Simulation summary

formula, theory, remark, result
"I4/mcm Mo2B(001) on Fd-3m Si(110), fit 2", r2SCAN+rVV10 with HSE06 band edges, this method failed a lab check: a barrier's change between two metals on one substrate, Schottky barrier Φ_n 0.691 eV; Schottky barrier Φ_p 0.424 eV
vertical WS₂/PtTe₂ heterostructure of monolayers, r2SCAN+rVV10 with HSE06 band edges, -, CBM of WS₂ relative to PtTe₂ 0.138 eV
"cubic Li₂S(110) on tetragonal BaSrTi₂O₆(110) [perovskite (100)], coincidence cell 2", r2SCAN+rVV10, -, work of separation 1.16 J/m^2; closest atomic contact across the interface 2.08 Å; interface dipole (ID) 0.307 eV
"cubic BaF₂(111) on cubic CdS(111)A, coincidence cell 2", r2SCAN+rVV10 with HSE06 band edges, -, VBM of BaF₂ relative to CdS -3.90 eV; CBM of BaF₂ relative to CdS 2.82 eV